Simulation summary

Crystal, Space group, Case, Theory, Remark, Result
monoclinic ZrO2, -, "Li_Zr center, charge -1, C1 symmetry, local vibrational mode: the only one, mainly a stretch of O-O", RPBE at r²SCAN's lattice, "its lab check passed, but had no case like this", ν_harm 839 cm⁻¹
"O-covered Ir(111) (0.25 ML, fcc sites, 2×2)", -, "Cl atom (bonded to S; one of 2 alike) of intact adsorbed SOCl2, surface coverage 0.98 nm⁻²", PBEsol ΔSCF on r²SCAN+rVV10 geometries, "not checked against measurements; at best metastable, as a reacted form is lower", ΔBE(Cl 2p3/2) vs. Cl bonded to S in SOCl2(g) (adsorbate-free surface work function Φ added) -2.73 eV
H* elimination from adsorbed Ni(iPr-amd)2 to give Ni(CH3CH(CH3)NC(CH3)NC(CH3)CH3)(iPr-amd)* on Al/Ni-terminated NiAl(110) precovered with 1.8 CH3CH(CH2)CH3/nm², -, "1.64 nm² cell, iPr-amd: N,N'-diisopropylacetamidinate", optB88-vdW//rev-vdW-DF2, the same calculation in rev-vdW-DF2 missed its lab check on clean surfaces' barriers; any barrier to entering the layer is left out, transition-state energy referenced to the vapour-phase reactant -1.02 eV
CO2/α-cristobalite SiO2(101) with 4.9 F nm⁻², -, 0.61 intact molecules per nm², r²SCAN+rVV10, not checked against measurements, adsorption energy (negative if bound) -0.24 eV
wurtzite GaN, #186, "P_N-Li_Ga, charge +1, spin 1/2, about C1 symmetry, nucleus: N with 1 Li at 1.88 Å and 3 Ga at 1.89 to 1.91 Å, 2.94 Å from the atom with the most spin, mean of 2 alike", DD-PBE0 on HSE06 geometries, this charge is never the stable one, a_iso(¹⁴N) 12.2 MHz; axial part b of the ¹⁴N hyperfine interaction (A∥ = a_iso + 2b) 4.25 MHz; C_Q(¹⁴N) -1.70 MHz; net spin within the atom's Voronoi cell 0.083 electrons
O diffusion along the coincidence interface of Mo(110) with Si-terminated 3C-SiC(111), -, "6:5 surface unit cells, twist angle 19.5°, in-plane strain in SiC of 2.3% and 0.2%", PBEsol, the same calculation in r2SCAN missed its lab check; an idealized interface, Q = E_f + E_m along [-111] (E_f = 0 if no defect must form) 1.51 eV; Q = E_f + E_m along [1-12] (E_f = 0 if no defect must form) 1.77 eV
an As vacancy near the interface of Al2O3 on In0.5Ga0.5As(110), -, "9.1 Å into the In0.5Ga0.5As from interface 2, the lower (110) face of In0.5Ga0.5As against Al2O3, at a site bonded to 2 Ga + 2 In", HSE06, one site in one model; this method missed its lab check, "isotropic In-115 hyperfine coupling constant of the atom with the largest spin density, charge state -2 2019.2 MHz"
amorphous In-Zn oxide (In:Zn = 5:1), -, "O atom (bonded to 3 In and 1 Zn at 2.02 to 2.29 Å), defect-free, quenched sample 4", LAK on r²SCAN geometries, such values missed their lab check; a learned potential made the glass, ¹⁷O quadrupolar coupling constant C_Q 0.86 MHz
tetragonal HfSiO4, #141, "Ti_Hf-Al_Si, charge +2, spin 3/2, about C1 symmetry, nucleus: Al with 4 O at 1.69 to 1.81 Å, part of the defect, 1.81 Å from the atom with the most spin", HSE06, the isotropic part lacks core polarization, aluminum-27 A-tensor principal value closest to zero -13.5 MHz; ²⁷Al principal hyperfine constant A_ii (middle in magnitude) -14.1 MHz; largest-magnitude principal component of A(²⁷Al) -15.1 MHz
otherwise uncovered germanium (001) surface with 2×1 periodicity, -, "reaction I* + H* → HI(g) (recombinative desorption) at the two atoms of one dimer (Ge-I and Sn-H), in-plane supercell area 2.56 nm²", r²SCAN+rVV10, -, transition-state interatomic distance of the I–H bond made in the reaction 1.65 Å; transition-state interatomic distance of the Sn–H bond broken in the reaction 2.82 Å; transition-state interatomic distance of the Ge–I bond broken in the reaction 2.93 Å; lower bound on the imaginary frequency of the transition state 32 cm⁻¹
cubic ordered Mg0.125Zn0.875Se, #216, "Ge_Mg center, chemically ordered alloy", HSE06, -, minimum Ge–Se interatomic distance in charge state +2 2.39 Å; off-centre displacement of the Ge atom at charge +2 0.00 Å; minimum Ge–Se interatomic distance in charge state 0 2.62 Å; off-centre displacement of the Ge atom at charge 0 0.21 Å
surface reaction RhCl(PF3)2(ads) → RhCl(PF3)(ads) + PF3(ads) on CH3-covered Rh(211) (7.9 CH3 per nm²), -, slab cell with a surface area of 1.78 nm², r²SCAN+rVV10//rev-vdW-DF2, "the same calculation in rev-vdW-DF2 missed its lab check on clean surfaces' barriers; the layer rearranges into a higher form than its reference, and a lower one may exist; the search may have missed a lower arrangement of the layer; only an estimate, as no saddle converged; the slab's lower magnetic state isn't used", transition-state energy referenced to the vapour-phase reactant -1.49 eV
bulk Si (Fd-3m) containing Be_Si defects at a site fraction of 0.781% (3.9×10²⁰ cm⁻³), -, "neutral dopants on a regular lattice, r2SCAN cell of the dopant-free crystal, SOC off", r²SCAN, not checked against measurements, ΔE on doping of the lowest split VBM level -0.401 eV; spectral weight of the lowest sublevel of the split valence band edge 13 %; shift of the second-lowest VBM sublevel (doped − undoped) 0.144 eV; weight of the second-lowest split VBM level in the spectral function 87 %
HfZrO4, Pc, "La on Zr's site next to Sr on Hf's site, an ordered alloy, in its lowest form at each charge", DD-r²SCAN, the supercell may bias an open shell's anisotropy; not checked against measurements, "biaxial strain coefficient of the formation energy, (001) plane, tensile strain positive, charge state q = 0 -483 meV/%; strain derivative of the defect formation energy under uniaxial tension along [100], charge state 0 -62 meV/%"
a-Al2SiO5, -, one Ne atom, rev-vdW-DF2 on r²SCAN+rVV10 geometries, not checked against measurements; a learned potential made the glass; in some cells counted from a lower form of the glass, "energy barrier for diffusion along the easiest path through the glass (highest point minus lowest-energy site, median of 5 supercells) 1.66 eV"
Ru, #194, "ordered substitutional alloy with Al occupying 1/16 of the Ru sites, neutral Ru15Al supercell, space group P-6m2, uniaxial tension along [0001], all other stress components relaxed", RPBE, -, true stress σ at a tensile strain of 1% 4.34 GPa; true stress σ at a tensile strain of 2.5% 10.4 GPa; true stress σ at a tensile strain of 5% 19.1 GPa; true stress σ at a tensile strain of 7.5% 25.9 GPa; true stress σ at a tensile strain of 10% 29.1 GPa; true stress σ at a tensile strain of 11.2% 30.0 GPa
monoclinic HfO2, P21/c, "N on O's site next to Ti on Hf's site, charge +3, on the O site with 3 Hf at 2.04 to 2.14 Å", r²SCAN, "such values missed their lab check, which had only other elements", "initial-state shift in Hf 4f core-electron binding energy (ΔCEBE) from its perfect-crystal value, for a single atom 2.9 Å from the defect center 0.69 eV; initial-state shift in Hf 4f core-electron binding energy (ΔCEBE) from its perfect-crystal value, for a single atom 3.0 Å from the defect center 0.71 eV; initial-state shift in Hf 4f core-electron binding energy (ΔCEBE) from its perfect-crystal value, for a single atom 3.3 Å from the defect center 0.91 eV"
ferroelectric t-PbZr0.5Ti0.5O3(001) (P4mm) between (001)-oriented iridium plates with no voltage across them, -, "17 metal-cation planes, (Zr,Ti)O2-ended, ordered alloy, fcc Ir coherently strained to the film, abrupt and single-domain", TASK on r²SCAN+rVV10 geometries, "the same calculation in r2SCAN+rVV10 missed its lab check; carriers spilled into the film in r2SCAN+rVV10, so barriers and fields reflect a pinned band edge, not the interface; includes any change in the interface's bonding", change in electron Schottky barrier height on polarization reversal (P away from minus toward the electrode) 1.46 eV
"CdS:In (wurtzite, P63mc) with In_Cd on 6.25% of the Cd sublattice, 1.2×10²¹ cm⁻³", -, "periodic doping, neutral charge state, lattice vectors held at pristine r2SCAN+rVV10 values, SOC off", r²SCAN, "the same calculation in HSE06 missed its lab check; the mass is rough, as the band is strongly mixed", electron optical mass 0.538 m₀; unscreened plasma frequency 1.79 eV
orthorhombic Si2CN4, #41, Pt_i center, DD-RSH-CAM, "a lower state may be missing; spin-orbit coupling matters here, and is left out; less sure for a partly filled d or f shell; this method missed its lab check", trap level E_t − E_v (+2/+1) 2.58 eV; trap depth E_c − E_t (+2/+1) 4.88 eV; trap level E_t − E_v (+1/0) 2.89 eV; trap depth E_c − E_t (+1/0) 4.57 eV
2H-AlN, -, "Si_Al-Hf_Al, charge -1, spin 1/2, about Cs symmetry, nucleus: Si with 3 N at 1.85 to 1.87 Å and 1 Hf at 2.58 Å, part of the defect, 2.58 Å from the atom with the most spin", PBEsol on HSE06 geometries, the isotropic part lacks core polarization, ²⁹Si isotropic hyperfine coupling constant 77.1 MHz; axial spin-dipolar term b of the ²⁹Si A-tensor (A∥ = a_iso + 2b) -9.86 MHz
gas-phase dissociative electron attachment e⁻ + Sc(SiMe3)Cl2 → ScCl2 + SiMe3⁻, -, -, CCSD(T)//ωB97X-D3(BJ), not checked against measurements, minimum energy thermochemically required for the reaction at 0 K 1.72 eV
one Ni adatom on graphene stretched biaxially by 1.5%, -, -, r²SCAN+rVV10, -, "distance to the closest C atom at the energetically most favorable site 2.09 Å; vertical adatom height in the most favourable adsorption site, referenced to the clean surface's outermost atom 1.49 Å; net Bader charge at the lowest-energy adsorption site 0.50 e; unsigned Hirshfeld spin moment of the adatom in its ground-state adsorption site 0.00 Bohr magnetons"
InAs(110) surface without adsorbates, -, "reaction WF6 → WF5* + F* (dissociative adsorption), in-plane supercell area 1.57 nm²", HSE06-D3(BJ)//r²SCAN+rVV10, r2SCAN+rVV10 missed its lab check on barriers, "transition-state energy relative to the adsorbed state 0.80 eV; E_TS relative to separated reactants 0.12 eV; reverse reaction barrier 0.34 eV; ΔE‡_overall, largest rise from any state to a subsequent one 0.80 eV"